Simulation summary

## alpha-quartz SiO2 in P3221, #154, defect pair of O-site C and Si-site Mg (C(O)–Mg(Si)), charge -1, spin 1/2, about C1 symmetry, nucleus: O with 2 Si at 1.61 to 1.63 Å, 2.88 Å from the atom with the most spin
PBEsol on HSE06 geometries results
isotropic ¹⁷O hyperfine coupling a: -3.71 MHz
axial ¹⁷O hyperfine coupling b (A∥ = a + 2b): -2.17 MHz
quadrupole coupling eQVzz/h of ¹⁷O: -4.05 MHz
net spin on the atom (in its Voronoi cell): 0.013 electrons

## amorphous Si3N4 with 4.3 NH2 and 4.3 NH per nm², reaction [C5HF6O2]* + MoCl5 → Cl* + [C5HF6O2]MoCl4 at a full inhibitor layer of hexafluoroacetylacetone (enol) (bound by Hhfac + NH2* → C5HO2F6* + NH3; 1.7 per nm²), less one molecule per cell,, 1.16 nm² cell
rev-vdW-DF2//r2SCAN+rVV10 results
remark: not checked against measurements; its edge-sharing tetrahedra may be unusually reactive; one patch of a glass that a learned potential made; other bonds change too; the slab has a lower form
reaction energy (from the separated reactants to the adsorbed products): -1.14 eV
reaction energy (from the separated reactants to the separated products): -0.29 eV

## a-In–Ga–Zn–O with cation ratio In:Ga:Zn = 1:1:2, O atom (bonded to 2 Ga and 1 Zn at 1.79 to 1.94 Å), defect-free, quenched sample 1
LAK on r2SCAN geometries results
remark: such values missed their lab check; a learned potential made the glass
quadrupole coupling C_Q of ¹⁷O: 4.04 MHz

## pristine Ru(0001), reaction [C2H3N3]* + Ru(tmm)(CO)3 → [C2H3N3]Ru(tmm)(CO)2* + CO (Ru(tmm)(CO)3 = tricarbonyl(trimethylenemethane)ruthenium) at a full inhibitor layer of 1,2,4-triazole (bound by triazole → C2H3N3*; 3.8 per nm²), less one molecule per cell,, 1.57 nm² cell
r2SCAN+rVV10 results
remark: not checked against measurements; other bonds change too
reaction energy (from the separated reactants to the separated products): -1.35 eV

## tetragonal (P42/nmc) ZrO2:Gd with Gd at a cation-site fraction of 6.25% and compensating V_O at an O-site fraction of 1.56%, clamped to the polar phase's (111) plane at -1% biaxial strain, in its own lowest orientation, one quasi-random Zr30Gd2O63 cell
LDA results
remark: not checked against measurements
shortest edge of the pseudocubic cell: 5.036 Å
middle edge of the pseudocubic cell: 5.051 Å
longest edge of the pseudocubic cell: 5.109 Å

## a-In–Ga–Zn–O with cation ratio In:Ga:Zn = 2:3:1, Ga atom (bonded to 4 O; 3.86 Å from the defect) at an O vacancy holding one H (charge -1; as H on metal; the missing O was bonded to 2 In, 1 Ga and 1 Zn; nearest metals In at 1.5 Å, In at 1.8 Å, In at 2.6 Å, In at 2.8 Å and Ga at 3.4 Å)
LAK on r2SCAN geometries results
remark: such values missed their lab check; a learned potential made the glass; metals trap two of the electrons, and in HSE06 such forms are almost never as stable as charge +1
quadrupole coupling C_Q of ⁷¹Ga: -19.5 MHz

## tetragonal (P42/nmc) ZrO2 with La on 6.25% of the cation sites, Al on 6.25% of the cation sites and compensating vacancies on 3.12% of the O sites, stress-free, one quasi-random Zr28La2Al2O62 cell
LDA results
remark: not checked against measurements; the tetragonal cell is distorted, and is tetragonal only on average
shortest edge of the pseudocubic cell: 5.065 Å
middle edge of the pseudocubic cell: 5.070 Å
longest edge of the pseudocubic cell: 5.115 Å

## the gas-phase dissociative electron attachment e⁻ + Zn(OMe)2 → Zn(OMe)⁻ + OCH3
B2GP-PLYP-D3(BJ)//ωB97X-D3(BJ) results
remark: not checked against measurements
thermochemical threshold energy at 0 K: 1.92 eV

## wurtzite GaN in P63mc, B on Ga's site next to B on Ga's site, charge +1, spin 1/2, about C1 symmetry, nucleus: Ga with 4 N at 1.93 to 2.00 Å, 2.0 Å from the atom with the most spin
PBEsol on HSE06 geometries results
remark: the isotropic part lacks core polarization
isotropic ⁶⁹Ga hyperfine coupling a: -83.0 MHz
axial ⁶⁹Ga hyperfine coupling b (A∥ = a + 2b): -1.34 MHz

## a-In–Ga–Zn–O with cation ratio In:Ga:Zn = 5:1:6, O atom (neighbours Zn at 1.93 Å (which has 3 O), Zn at 2.03 Å (4 O), In at 2.06 Å (4 O), Zn at 2.15 Å (4 O); 2.59 Å from the defect) at interstitial H (charge -1; as H on metal; nearest metals Zn at 1.7 Å, Zn at 1.7 Å, Zn at 1.8 Å, In at 2.9 Å and Zn at 3.3 Å)
LAK on r2SCAN geometries results
remark: such values missed their lab check; a learned potential made the glass; usually not the lowest form at this charge; includes a lasting rearrangement of the glass
quadrupole coupling C_Q of ¹⁷O: -2.04 MHz
field-gradient asymmetry η: 0.75

## a-In–Ga–Zn–O with cation ratio In:Ga:Zn = 1:3:6, O atom (of a hydroxyl; neighbours Zn at 1.99 Å (which has 5 O), Zn at 2.00 Å (5 O), Ga at 2.21 Å (5 O); H at 0.989 Å; 0.99 Å from the defect) at interstitial H (charge -1; as a hydroxyl; nearest metals Zn at 2.4 Å, Zn at 2.4 Å, Zn at 2.6 Å, Ga at 2.7 Å and Ga at 2.8 Å)
r²SCAN results
remark: not checked against measurements; a learned potential made the glass; metals trap two of the electrons, and in HSE06 such forms are almost never as stable as charge +1; includes a lasting rearrangement of the glass; without the cell's charged background, about 0.2 eV higher per unit of positive charge; with the core hole its sign may differ
initial-state O 1s binding-energy shift (relative to its element's mean in the defect-free film): 0.01 eV
initial-state O 1s binding-energy shift (relative to the same atom without the defect): -0.20 eV

## TiI4 + Si2H6 → TiHI3 + SiH3SiH2I (gas-phase ligand exchange)
ωB97M-V//ωB97X-D3(BJ) results
Eckart tunneling factor at the highest transition state (100 °C): 1
Eckart tunneling factor at the highest transition state (200 °C): 1
Eckart tunneling factor at the highest transition state (300 °C): 1
Eckart tunneling factor at the highest transition state (400 °C): 1

## HfO2 in Pca21, Be migration by the interstitial mechanism, path: the lowest for long-range travel along one line, charge +2
HSE06 results
remark: not checked against measurements
lowest principal value of the saddle's elastic dipole less the ground state's orientation average (positive if it expands the crystal): -6.7 eV
middle principal value of the saddle's elastic dipole less the ground state's orientation average (positive if it expands the crystal): -0.9 eV
highest principal value of the saddle's elastic dipole less the ground state's orientation average (positive if it expands the crystal): 6.1 eV

## (Ca, Si)-codoped w-GaN with Ca on 8.33% and Si on 8.33% of cation sites, (0001) film at -2% biaxial strain, one quasi-random Ga40Ca4Si4N48 cell
PBEsol results
remark: not checked against measurements
lattice constant a: 3.142 Å
lattice constant c: 5.284 Å

## diamond cubic Si in Fd-3m, interstitial Na, in the lowest form on its migration path
r²SCAN results
remark: this method missed its lab check
isotropic principal value of the elastic dipole (positive if it expands the crystal) (charge +1, Fermi level at the valence band top): 9.0 eV

## first transition state in the aqueous cleavage of the Si-C bond of Si(OH)F2-CH2SiH3 (a cluster model of SiC or SiCO) by water, 3 further explicit waters, in pure water, associative path; at this point: Si-O forms
B3LYP-D4/C-PCM results
Si-C distance (bond to the leaving group): 1.850 Å
magnitude of the imaginary frequency: 113 cm-1
Si-O distance (forming bond): 2.253 Å
angle between the forming bond and the bond to the leaving group: 84 degrees